First-principles data

[r²SCAN (VASP, relaxed)] C at film void site 3 (neighbors Ti ×1, Si ×4) in a-Ti0.50Si0.50/Si contact stack sample #11: bulk-to-site segregation energy = -0.71 eV, shift in the Schottky barrier for electrons = 0.0134 eV, ΔV on dopant incorporation = -0.257 Å³
[r²SCAN (VASP, relaxed)] a-Ti0.50(Si,Ge)0.50/Si0.5Ge0.5 interface model 3 with Al_Ge in plane 4 (site 3, first shell of 3 Ge and 1 Si): bulk-to-site segregation energy = -0.0996 eV, shift in the Schottky barrier for electrons = 0.562 eV, ΔV on dopant incorporation = -4.57 Å³
[r²SCAN (VASP, relaxed)] boron dopant replacing silicon at site 1 of atomic plane 3 (coordinated by 4 Si) at the interface between silicon and amorphous Ti0.50Si0.50, sample 14: bulk-to-site segregation energy = -0.401 eV, shift in the Schottky barrier for electrons = 0.358 eV, ΔV on dopant incorporation = -10.0 Å³
[HSE06 + SOC] P_Si at the a-Ti0.62(Si,Ge)0.38/Si0.5Ge0.5 interface (sample 1, layer 1, site 4, nearest neighbors: 2 Ti, 3 Ge): bulk-to-site segregation energy = -1.28 eV, shift in the Schottky barrier for electrons = -0.195 eV
[PET-MAD (a learned potential, unrelaxed)] a-Ti0.50(Si,Ge)0.50/Si0.5Ge0.5 interface model 3 with B_Ge in plane 3 (site 3, first shell of 2 Ge and 2 Si): bulk-to-site segregation energy = 0.129 eV
[PET-MAD (a learned potential, unrelaxed)] Se_Si in the film at the a-Ti0.50Si0.50/Si interface (wide sample 5, site 12, coordination: 4 Ti, 1 Si): bulk-to-site segregation energy = -1.69 eV
[PET-MAD (a learned potential, unrelaxed)] substitutional Sn on Si site 6 (6 Ti and 3 Si neighbors) in the film of the amorphous Ti0.62Si0.38/Si contact (sample 4): bulk-to-site segregation energy = 1.76 eV
[HSE06 + SOC] P_Si at the a-Ti0.50Si0.50/Si contact (sample 14, plane 2, site 2, neighbours: 2 Ti, 3 Si): bulk-to-site segregation energy = -0.665 eV, shift in the Schottky barrier for electrons = -0.101 eV